Simulation summary

Within r2SCAN+rVV10, a surface Si atom (bonded to 4 Ni, and to N of the adsorbate; level with the adsorbate-free surface's top heavy atom) beside intact adsorbed NMe3 on clean NiSi(010) surface (indexed in Pnma with b as the shortest axis) (at a coverage of 0.89/nm²) (remark: the thin slab distorts; the surface is metastable, as it has a lower form) is found to have a shortest Si–Ni bond length of 2.28 Å, a longest Si–Ni bond length of 2.49 Å and a Si–N(ads) bond length of 2.05 Å.